Crystal, Space group, System, Theory, Result
AlHf3S6, I41/amd, -, r2SCAN+rVV10, shear elastic modulus 33 GPa; elastic modulus (E) 88 GPa
Ag3CuSi2Te6, P1, temperature: 300, r2SCAN+rVV10, "r2SCAN-BTE phonon thermal conductivity at 300 K, maximised over all directions 0.59 W/(m K); direction-averaged phonon thermal conductivity of the isotopically pure crystal at 300 K from the Boltzmann transport equation with r2SCAN 0.54 W/(m K); four-phonon contribution to the total scattering rate of heat-carrying phonons at 300 K (BTE, r2SCAN) 27.5 %; Λ_50 at 300 K (phonon BTE, r2SCAN) 16.6 nm; κ_L along a at 300 K (BTE, r2SCAN) 0.52 W/(m K); κ_ph(300 K) parallel to b from the Peierls–Boltzmann equation at the r²SCAN level 0.54 W/(m K)"